Simulation summary

| crystal | symmetry | method | computed band gap [eV] |
|---|---|---|---|
| tetragonal lutetium niobate (LuNbO$_4$) | I4$_1$/amd, #141 | LDA | 3.96 |
| monoclinic LiLaAu$_2$Zn$_2$ | C2/m, #12 | HISS | 0.00 |
| trigonal PtTl$_2$F$_6$ | P-3m1, #164 | N12 | 2.26 |
| cubic ordered FeCo$_2$In$_{0.75}$Ga$_{0.25}$ | Pm-3m, #221 | r2SCAN-L | 0.00 |